Q: What does DFT-r2SCAN give for NiNb3S6 in #182?
A: The elastic constant (C11) is 215 GPa, the elastic constant (C12) is 61.2 GPa, the elastic constant (C13) is 35.5 GPa, the elastic constant (C33) is 131 GPa and the elastic constant (C44) is 51.3 GPa.

Task: estimate the DFT-r2SCAN result for BaRh3As2 in C2/m.
Answer: elastic constant (C11) 152 GPa, elastic constant (C12) 95.3 GPa, elastic constant (C13) 62.3 GPa, elastic constant (C22) 163 GPa, elastic constant (C23) 60.5 GPa and elastic constant (C33) 105 GPa

Task: estimate the r²SCAN+rVV10 result for NiSb2Se4 in #12.
Answer: elastic constant (C44) 3.2 GPa, elastic constant (C55) 11.7 GPa, elastic constant (C66) 40.6 GPa, elastic constant (C15) 3.5 GPa, elastic constant (C25) 0.8 GPa and elastic constant (C35) 0.6 GPa

Task: estimate the DFT-r2SCAN result for Sr3Mg in #123.
Answer: elastic constant (C11) 25.0 GPa, elastic constant (C12) 6.8 GPa, elastic constant (C13) 12.3 GPa, elastic constant (C33) 20.9 GPa, elastic constant (C44) 11.9 GPa and elastic constant (C66) 10.7 GPa